Calculated properties

Task: estimate the r²SCAN+rVV10 result for InMe3 adsorbed on bare TaC(100) (coverage 0.78 per nm², intact).
Answer: surface deformation energy 0.19 eV, E(adsorbate in adsorbed geometry) − E(relaxed free adsorbate) 0.61 eV, adsorbate-surface interaction energy relative to the deformed fragments -2.40 eV and change in nonlocal dispersion energy on adsorption -0.59 eV

Q: What does r²SCAN+rVV10 give for MgCp2 adsorbed on a free monolayer of WS2 (molecular adsorption, coverage 0.72 nm⁻²)?
A: The surface deformation energy is 0.00 eV, the E(adsorbate in adsorbed geometry) − E(relaxed free adsorbate) is 0.00 eV, the adsorbate-surface interaction energy relative to the deformed fragments is -0.51 eV and the change in nonlocal dispersion energy on adsorption is -0.36 eV.

Task: estimate the r²SCAN+rVV10 result for B2H6(ads) on clean Cu(100) (molecular adsorption, coverage 0.99 nm⁻²).
Answer: surface deformation energy 0.04 eV, E(adsorbate in adsorbed geometry) − E(relaxed free adsorbate) 0.07 eV, adsorbate-surface interaction energy relative to the deformed fragments -0.55 eV and change in nonlocal dispersion energy on adsorption -0.23 eV

Q: What does r²SCAN+rVV10 give for RuCp2/Ni(100) (clean surface) (molecular adsorption, coverage 1.04 nm⁻²) (remark: partly dissociated, with a bond stretched by over 18%)?
A: The surface deformation energy is 0.18 eV, the E(adsorbate in adsorbed geometry) − E(relaxed free adsorbate) is 5.95 eV, the adsorbate-surface interaction energy relative to the deformed fragments is -8.78 eV and the change in nonlocal dispersion energy on adsorption is -1.03 eV.